Simulation summary

| formula | space group | method | remark | net magnetic moment μ [μB per atom] |
|---|---|---|---|---|
| chalcopyrite CdSnP2 | I-42d, no. 122 | r²SCAN+rVV10 | - | 0.00 |
| LuNi | P63/mmc, no. 194 | GGA-PBE | - | 0.00 |
| LiTaMoO6 | R3, no. 146 | r²SCAN | - | 0.00 |
| BeGaReO6 | P1, no. 1 | r²SCAN+rVV10 | - | 0.00 |
| Rh2O3 | R-3c, no. 167 | r²SCAN+rVV10 | - | 0.00 |
| Hg3NbF6 | P-31m, no. 162 | r²SCAN+rVV10 | - | 0.00 |
| Ta3W6As | P4/mmm, no. 123 | r²SCAN | - | 0.00 |
| Ni7O8 | C2/m, no. 12 | r²SCAN+U | the magnetic order is undecided | 0.13 |